Si(100)-(2×1):H with one H on each dimer atom, etch step (*Si)2Si(OH)2 + H2O(g) → (*Si)Si(OH)3 + *SiH (H2O breaking the Si-Si back bond; once the site has reacted with 1 H2O), 1.18 nm² cell; transition-state theory on HSE06-D3(BJ)//r2SCAN+rVV10 (remark: r2SCAN+rVV10 missed its lab check on barriers); log10 of the rate per empty site in s⁻¹ for gas-phase reactant at 1 Torr crossing the barrier at 25 °C -13.6; log10 of the rate per empty site in s⁻¹ for gas-phase reactant at 1 Torr crossing the barrier at 250 °C -7.1; log10 of the rate per empty site in s⁻¹ for gas-phase reactant at 1 Torr crossing the barrier at 600 °C -3.6; log10 of the rate constant (s⁻¹) from the adsorbed state at 25 °C -10.0; log10 of the rate constant (s⁻¹) from the adsorbed state at 250 °C -0.7; log10 of the rate constant (s⁻¹) from the adsorbed state at 600 °C 4.2
α-cristobalite SiO$_{2}$(101) terminated by 4.9 non-geminal single silanol groups per nm², reaction O-MoCl4* + SiH4 → O-MoHCl3* + SiH3Cl (ligand swap with a co-reactant; following O-H* + MoCl5 → O-MoCl4* + HCl; the grafted Mo is bonded to one O of the surface), 1.63 nm² cell; transition-state theory on RPBE//r2SCAN+rVV10 (remark: not checked against measurements); base-10 logarithm of the per-site rate (s⁻¹, per free site) of barrier crossing from the gas at 1 Torr and 100 °C -12.4; base-10 logarithm of the per-site rate (s⁻¹, per free site) of barrier crossing from the gas at 1 Torr and 200 °C -9.3; base-10 logarithm of the per-site rate (s⁻¹, per free site) of barrier crossing from the gas at 1 Torr and 300 °C -7.3; base-10 logarithm of the per-site rate (s⁻¹, per free site) of barrier crossing from the gas at 1 Torr and 400 °C -5.8